First-principles data

| Formula | Space group | Functional | Cell volume per atom [Å³/atom] |
|---|---|---|---|
| Heusler Co2TiAl | Fm-3m | BEEF-vdW | 12 |